Computed values

Formula  Space group  System  Theory  Total spin moment per cell [Bohr magnetons]  Largest local spin magnetic moment μ_spin [Bohr magnetons]
rhombohedral TiBi2CaO6  No. 146  zinc-for-bismuth substitution (3-fold site), sublattice concentration 1/6  TASK  1  0.224